DFT results

RPBE//r²SCAN+rVV10 run on Cl-covered Ge(001)-2×1, neutral Pb atom on Ge's site, 1.28 nm² cell (remark: r2SCAN+rVV10 missed its lab check) finished: ΔE(9→6), negative when favorable = -0.02 eV
rev-vdW-DF2//r²SCAN+rVV10 run on Br-covered Si(001)-2×1, neutral Bi atom on Si's site, 2.36 nm² cell (remark: r2SCAN+rVV10 missed its lab check) finished: ΔE(9→6), negative when favorable = 0.00 eV, E_seg(L9→L1), that site's Br going to ½ Br2(g), negative if favourable = -0.64 eV
RPBE//r²SCAN+rVV10 run on Si(001)-(2×1)-H surface with the in-plane lattice strained +1.5% from its unstrained value, neutral Pb atom on Si's site, cell cross-section 2.44 nm² parallel to the surface (remark: r2SCAN+rVV10 missed its lab check) finished: ΔE(9→6), negative when favorable = -0.02 eV
HSE06-D3(BJ)//r²SCAN+rVV10 run on clean Si(001)-2×1, with its top two layers of Ge, neutral S atom on Si's site, 2.36 nm² cell (remark: r2SCAN+rVV10 missed its lab check; includes a rearrangement of the surface; its electronic state is in doubt; may include the trapping of the dopant's carrier; the dopant has lost some of that site's bonds) finished: ΔE(9→6), negative when favorable = -0.28 eV